Computed values

| compound | space group | functional | cell volume per atom [Å^3/atom] |
|---|---|---|---|
| tetragonal C14H12O8Zn2 | I41/a | r²SCAN+rVV10 | 9.2 |
| monoclinic Eu2(CN2)Br2 | C2/m | DFT (r2SCAN) | 22.3 |
| tetragonal La2Rh3GaGe4 | P-4m2 | DFT (r2SCAN) | 19.0 |
| CaMgF4 | C2/c | DFT (r2SCAN) | 12.2 |
| orthorhombic Tm3Fe4Ge4 | Immm | DFT (r2SCAN) | 17.1 |
| triclinic Li2CuPuCl8 | P-1 | r²SCAN+U+rVV10 | 22.9 |
| Ca5Ag6In | Immm | DFT (r2SCAN) | 23.9 |
| orthorhombic CaAlAs | Pnma | DFT (r2SCAN) | 23.7 |